{"compound": "Zr3Os3GeP2", "space_group": "P-62m, No. 189", "method": "r2SCAN", "E_f [eV/atom]": -0.9}
{"compound": "Zr3SiC2", "space_group": "P63/mmc", "method": "r2SCAN", "E_f [eV/atom]": -0.9}
{"compound": "BeMoO4", "space_group": "I-4, No. 82", "method": "r²SCAN+rVV10", "E_f [eV/atom]": -2.3}
{"compound": "MnCrHfO7", "space_group": "P-31c, No. 163", "method": "r²SCAN+U+rVV10", "E_f [eV/atom]": -2.3}
{"compound": "SrCu2O2", "space_group": "I41/amd, No. 141", "method": "r²SCAN+rVV10", "E_f [eV/atom]": -1.5}
{"compound": "B19 MoIr", "method": "r2SCAN", "E_f [eV/atom]": -0.3}
{"compound": "RbAlS2", "space_group": "C2/c, No. 15", "method": "r²SCAN+rVV10", "E_f [eV/atom]": -1.5}
{"compound": "Th3Pt3Sb4", "space_group": "I-43d", "method": "r2SCAN", "E_f [eV/atom]": -1.3}
{"compound": "Ti11Ta9Ge6C16Sb2", "space_group": "R-3m, No. 166", "method": "PBEsol", "E_f [eV/atom]": -0.7}
{"compound": "Lu2Hf3", "space_group": "P2/m, No. 10", "method": "r2SCAN", "E_f [eV/atom]": 0.0}
{"compound": "Ga2Mo3O12", "space_group": "P2/c", "method": "r²SCAN+U", "E_f [eV/atom]": -1.9}
{"compound": "Ni8Al7Sn2", "space_group": "P-3m1", "method": "r2SCAN", "E_f [eV/atom]": -0.5}
{"compound": "LaHfTaO6", "space_group": "Pna21, No. 33", "method": "r²SCAN+rVV10", "E_f [eV/atom]": -3.7}
{"compound": "CuGaSnS4", "space_group": "I-4", "method": "HSE06", "E_f [eV/atom]": -0.6}
{"compound": "Zr15WO9N16", "space_group": "R3, No. 146", "method": "r2SCAN", "E_f [eV/atom]": -2.3}
{"compound": "Al2S3", "space_group": "R-3c, No. 167", "method": "HSE06+D3", "E_f [eV/atom]": -1.3, "expt.": "Al2S3 (P61): formation enthalpy = -172.9 kcal/mol (298 K, combustion microbomb calorimetry)"}